Computed values

high-pressure monoclinic niobium trisulfide / r2SCAN+rVV10 / shear modulus μ 31 GPa / tensile modulus 75 GPa
Na3BiMg2O6 (C2/m) / r2SCAN+rVV10, without spin-orbit coupling, over all directions / me* 0.49 m_0
Mg2Cd2TeSe3 (C2, no. 5), (11-1) surface plane / r2SCAN+rVV10 / γ_surf 0.5 J/m²
LiNb2O5 (Cmcm, no. 63) / r2SCAN meta-GGA / phonon MFP at 50% of cumulative κL at 300 K from the Boltzmann transport equation with r2SCAN 41.6 nm / Γ_4ph/Γ_total of heat-carrying phonons at 300 K (r2SCAN, BTE) 8.6 %
Cu2CdO4 (I41/a, no. 88) / HSE06 hybrid DFT / phonon thermal conductivity in the direction of highest conductivity at 300 K from HSE06 Boltzmann transport calculations 8.98 W/m-K / ΔκL/κL from natural to isotopically pure composition (HSE06, 300 K) 1.14 %
TlTi3S6 (P-3m1, no. 164) / r2SCAN meta-GGA / volumetric mass density 4.37 g/cc / energy relative to competing phases 39 meV per atom / cohesive energy of the solid 4.76 eV/atom / electronic density of states at the Fermi level N(EF) 0.34 per eV per atom
MgHgSnSiP4 (I-4, no. 82), (102) surface plane / r2SCAN meta-GGA / γ_surf 0.8 J/m²
calcium indate (CaIn2O4) (Pnma, no. 62) / r2SCAN meta-GGA / volumetric mass density 6.30 g/cc / energy relative to competing phases -22 meV per atom / cohesive energy of the solid 4.86 eV/atom
Ca2Pb3O8 (C2/m, no. 12) / r2SCAN, averaged at 300 K, over all directions / avg. mh* 4.96 m_0
ditungsten boride (W2B) (I4/mcm, no. 140) / r2SCAN meta-GGA / vF (rms) 5.73 10⁵ m/s / ħω_p,a 5.87 eV / plasma energy along the b direction 5.87 eV / ωp (E ∥ c) 6.36 eV
CuCNTe (R3m, no. 160) / HSE06 hybrid DFT / ΔEf 0.3 eV/atom
Mg3Pd4Au (Pmmm, no. 47) / r2SCAN meta-GGA / ΔEf -0.6 eV/atom